Computed values

PBEsol gives the band of the wag of NH2 bonded to Si (mixed with the motion of the slab's own bonds; 6 modes per cell) on β-Si3N4(10-10) surface terminated with 4.5 NH2 and 4.5 NH per nm² (supercell cross-section 1.3 nm²) (remark: not checked against measurements; less sure, as it couples to atoms that were held; rough, from few k-points) an infrared intensity (per cell, summed over both in-plane directions) of 2500 km/mol.

r2SCAN+rVV10 gives the band of the bend of CH bonded to two C and Mg (the 4th highest in wavenumber of 4 such; 3 modes per cell) at the reacting site after the step O-SiMe3* + MgCp2 → O-Mg(C5H5)* + Si(C5H5)Me3 (earlier: SiMe3(NMe2) binds at O-H and loses NMe2 as HNMe2) on α-cristobalite SiO2(101) slab bearing 4.9 single silanols (≡Si-OH) per square nanometer of surface (supercell cross-section 1.6 nm²) (remark: not checked against measurements; the product may have lower forms) an infrared intensity (per cell, field normal to the surface) of 200 km/mol.

rev-vdW-DF2 gives the band of the symmetric Si-C stretch of CH3 bonded to Si (one mode per cell) at the reacting site after the step O-H* + SiMe3Cl → O-SiMe3* + HCl on hydroxylated alpha-Al2O3 (0001) carrying 15.3 × 10¹⁴ bridging OH/cm² (supercell cross-section 1.4 nm²) (remark: not checked against measurements; the product may have lower forms; less sure, as it couples to atoms that were held) an infrared intensity (per cell, field normal to the surface) of 39 km/mol.

r2SCAN+rVV10 predicts that the band of the antisymmetric deformation of CH3 bonded to C (mixed with the antisymmetric deformation of CH3 bonded to N; scissor of CH2 bonded to C and N; 8 modes per cell) at the reacting site after the step Hf(NEtMe)4 → Hf(NEtMe)3* + NEtMe* on bare Si(100), with buckled dimers (p(2×2)) (1.2 nm² cell) (remark: not checked against measurements; the product may have lower forms) has an infrared intensity (per cell, field normal to the surface) of 1.4 km/mol.